1. niobium monoxide(100) slab (space group Pm-3m), slab: large: RPBE DFT (RPBE) adsorption energy for H* -0.46 eV
2. NaLi2Sc6W9Mo4 (space group P4/mmm): r²SCAN (remark: the magnetic order is undecided) maximum local magnetic moment 0.47 μB, saturation magnetisation μ_0M_s 0.08 T, absolute DOS spin polarization at EF 16 %, ferromagnetic stabilization energy relative to the lowest competing magnetic order 0.0 meV per magnetic atom